First-principles data

r2SCAN+rVV10 predicts that an isolated slab with 16 metal-atom layers built from bulk ferroelectric Pca21 HfO<sub>2</sub> in the (011) orientation (bulk polarization along c, pristine surfaces, named by the polarization of the unrelaxed slab) (remark: not checked against measurements; the film left that phase as it relaxed, and what it became depends on the search; the phase may yet survive in DFT; a lower form may have been missed) has a separation of cation layers 13 and 14 (layer 1 at the face with positive polarization charge) of 1.281 Å, a separation of cation layers 14 and 15 (layer 1 at the face with positive polarization charge) of 2.491 Å and a separation of cation layers 15 and 16 (layer 1 at the face with positive polarization charge) of 1.131 Å.